Computed values

r2SCAN+rVV10 gives P63/mcm Zr5Si3(10-10) on F-43m HfPdSn(110) (remark: this method failed a lab check: work of separation) a work of separation of 3.46 J/m².

r2SCAN+rVV10 gives Pnnm RuAs2(010) on a F-43m AlP(110) substrate a work of separation of 1.76 J/m², a shortest distance across of 2.48 Å and an interface dipole of -0.290 eV.

r2SCAN+rVV10 gives P21/m ZrS3(001) on a P4/nmm BaHI(001) substrate a work of separation of 0.196 J/m², a shortest distance across of 3.55 Å and an interface dipole of -0.0849 eV.

r2SCAN+rVV10 gives Fm-3m Ag(111) on an I41/a SrWO4(101) substrate, fit 3 (remark: this method failed a lab check: work of separation) a work of separation of 0.517 J/m².

r2SCAN+rVV10 predicts that Pm-3m LaPd3(100) on Ibam Ba2ZnAs2(010) (remark: this method failed a lab check: work of separation) has a work of separation of 1.61 J/m².

r2SCAN+rVV10 gives P-3m1 MgBr2(0001) on a F-43m AlAs(110) substrate a work of separation of 0.172 J/m², a shortest distance across of 3.73 Å and an interface dipole of -0.0832 eV.

r2SCAN+rVV10 predicts that P-3m1 Ta2C(01-11) on a Cmcm YGe(010) substrate has a work of separation of 3.09 J/m², a shortest distance across of 2.18 Å and a contact potential of 0.102 eV.

r2SCAN+rVV10 gives Fdd2 Sr3As4(010) on a F-43m GaP(100) substrate a work of separation of 0.883 J/m², a shortest distance across of 2.44 Å and an interface dipole of -1.41 eV.

r2SCAN+rVV10 predicts that P41212 Ti5Si4(001) on Pnma Na2S5(001) (remark: this method failed a lab check: work of separation) has a work of separation of 2.52 J/m².

r2SCAN+rVV10 predicts that F-43m SiC(110) on R-3m NaHF2(11-20) has a work of separation of 2.61 J/m², a shortest distance across of 1.09 Å and an interface dipole of 2.52 eV.

r2SCAN+rVV10 predicts that Pm-3m ScPt(110) on P42/mnm NiF2(110) (remark: this method failed a lab check: work of separation) has a work of separation of 1.49 J/m².

r2SCAN+rVV10 gives Fm-3m Al(100) on a Fm-3m MgSe(100) substrate (remark: this method failed a lab check: work of separation) a work of separation of 0.449 J/m².